DFT-LDA predicts that ScBrI2 (C2/m) (at 3 GPa) has a calculated lowest direct bandgap of 0.872 eV. r2SCAN meta-GGA gives TlSe-type In<sub>0.5</sub>Ga<sub>0.5</sub>Te (at 1 GPa) (remark: doubtful) a lowest optical-branch frequency at the BZ center (negative for an imaginary mode) of -36.57 cm^-1. HSE06 hybrid DFT predicts that AlC<sub>2</sub>Zr<sub>3</sub> MAX phase has a volume of 16 Å^3/atom. GGA-PBEsol gives YP<sub>5</sub> (yttrium pentaphosphide) (P2<sub>1</sub>/m, no. 11) (under uniaxial strain of +1.6% in the [010] direction) a strain energy E<sub>s</sub> of 2.319 meV/atom and an applied uniaxial stress (σ > 0 for tension) of 2.383 GPa. PET-MAD-S 1.6 (machine-learned potential) predicts that AsLiSr (P4/nmm, no. 129) (in the LiSrP lattice) has a lowest optical-branch frequency at the BZ center (negative for an imaginary mode) of 95.63 cm^-1. PET-OMat-S+D3(BJ) (machine-learned potential) gives Br<sub>2</sub>CdCl<sub>4</sub>RbSb (C2, no. 5) a bulk elastic modulus of 15 GPa. GGA-PBEsol predicts that YCuZn (C2/m) (remark: without LO-TO splitting) has a highest phonon wavenumber at q = 0 (without LO–TO splitting) of 201 cm^-1. HSE06 hybrid DFT predicts that CsAuMgTe2 (Cmme) (remark: without LO-TO splitting) has a highest phonon wavenumber at q = 0 (without LO–TO splitting) of 281 cm^-1. SOGGA predicts that AlAu<sub>2</sub>Zn (P6<sub>3</sub>/mmc, no. 194) has a formation energy of -0.2 eV atom⁻¹. HSE06 hybrid DFT predicts that CoNi<sub>3</sub> (Pm-3m, no. 221) (in the Ni<sub>3</sub>Sn lattice) (remark: doubtful: the run may have ended in a false, metastable or unconverged electronic or spin state; without LO-TO splitting) has a highest phonon wavenumber at q = 0 (without LO–TO splitting) of 228 cm^-1. r2SCAN meta-GGA predicts that Br<sub>2</sub>I<sub>3</sub>InK<sub>4</sub> (C2/m, no. 12) (under uniaxial strain of +3% in the [010] direction) has a calculated bandgap energy of 3.1 eV. N12 predicts that Y2C3N6 (C2/m) (-2.4% biaxial strain in the (001) plane) has a direction-averaged optical dielectric constant of 4.513 and a n<sub>∞</sub> (orientational average) of 2.124. PET-MAD-S 1.6 (machine-learned potential) gives MgGa2SiN4 (Pmm2) a volume of 11 Å^3/atom. r2SCAN meta-GGA predicts that B<sub>2</sub>C<sub>2</sub>Sr (I4/mcm, no. 140) (in the CaB<sub>2</sub>C<sub>2</sub> lattice) has a mean nearest-neighbour distance of 1.774 Å and an average of the 16 shortest interatomic distances from the Sr site of 2.753 Å. WC gives BaCa<sub>2</sub>La<sub>4</sub>O<sub>10</sub>Sr (I422, no. 97) a calculated lowest direct bandgap of 2.922 eV. DFT-LDA gives YSc2Al2N5 (Cm) (remark: doubtful: it includes the strain energy of another functional's geometry) a formation energy of -1.9 eV atom⁻¹. r2SCAN meta-GGA gives Mg2Zn5STe6 (R3m) a lowest optical-branch frequency at the BZ center (negative for an imaginary mode) of 21.16 cm^-1. HSE06 hybrid DFT predicts that MoSiTa (Ima2, no. 46) has a DOS within ~0.2 eV of E<sub>F</sub> of 0.503 states/eV per atom. r2SCAN+SOC predicts that NbGe<sub>2</sub> (niobium digermanide) (I4/mmm, no. 139) has a volume of 16 Å^3/atom. r2SCAN meta-GGA gives CdCl<sub>2</sub>H<sub>2</sub>O<sub>2</sub>Zn (P3m1, no. 156) a conduction-band effective mass of 0.34 m0. MS2 predicts that hcp lutetium (under biaxial strain of +3% in the (11-20) plane, other dimensions fixed) has a calculated bandgap energy of 0.0 eV. When unstrained Lu (P63/mmc) is measured, the band gap is 0 eV (a metal, no gap). PBEsol+DMFT gives RuAg3 (P-6m2) a largest long-lived d-shell local moment in the paramagnetic state of 0.604 Bohr magnetons, a max. instantaneous d moment of 1.686 Bohr magnetons and a mass enhancement factor of 1.602. r2SCAN+D3(BJ) predicts that ZrTe<sub>2</sub> (zirconium ditelluride) (R-3m, no. 166) has an a-axis length of 3.985 Å, a lattice parameter c of 20.91 Å, a mass density of 6.000 g/cm^3, a mean nearest-neighbour distance of 2.904 Å, a shortest Zr–neighbor distance in the first coordination shell of 2.904 Å and a distance from Zr to its farthest first-shell neighbor of 2.904 Å. Experiment gives ZrTe2 (P-3m1) a density of 6.38 g/cm³. rVV10 predicts that TaS<sub>2</sub> (tantalum disulfide) (R-3m, no. 166) (under uniaxial strain of -2.4% in the [1-100] direction) has a calculated bandgap energy of 0.0 eV. MS-B86bl gives Al<sub>4</sub>IrNi<sub>2</sub>Pt (Pmm2, no. 25) (remark: doubtful: the k-mesh, or the interpolation on it, may be too coarse) a DOS within ~0.2 eV of E<sub>F</sub> of 0.335 states/eV per atom. GGA-PBEsol predicts that Ca<sub>4</sub>MgTe<sub>5</sub> (R-3m, no. 166) (remark: without LO-TO splitting) has a highest phonon wavenumber at q = 0 (without LO–TO splitting) of 242 cm^-1. PET-OMat-S (machine-learned potential) predicts that Cd<sub>2</sub>OSe (P-4m2, no. 115) has a volume of 23 Å^3/atom. PET-OMat-S (machine-learned potential) predicts that Hf<sub>2</sub>P<sub>2</sub>SeTe (Imm2, no. 44) (remark: without LO-TO splitting) has a highest phonon wavenumber at q = 0 (without LO–TO splitting) of 303 cm^-1. GGA-PBEsol gives AgAu<sub>2</sub>In (P4/mmm, no. 123) a lowest optical-branch frequency at the BZ center (negative for an imaginary mode) of 60.82 cm^-1. HISS predicts that N<sub>2</sub>ScZr (P4/mmm, no. 123) (under uniaxial strain of -1% in the [110] direction) has a DOS within ~0.2 eV of E<sub>F</sub> of 0.174 states/eV per atom, a mean Fermi velocity ⟨v<sub>F</sub>⟩ of 10.97 10⁵ m/s, a strain energy E<sub>s</sub> of 1.706 meV/atom and an applied uniaxial stress (σ > 0 for tension) of -5.109 GPa. HISS+SOC predicts that CdHg<sub>2</sub>Se<sub>5</sub>Zn<sub>2</sub> (R3m, no. 160) has a calculated bandgap energy of 1.1 eV. PET-OMat-S (machine-learned potential) gives Ge5SiN8 (F-43m) (-1.5% biaxial strain in the (111) plane) a strain energy E<sub>s</sub> of 8.331 meV/atom and an average in-plane stress (tensile positive) of -9.266 GPa.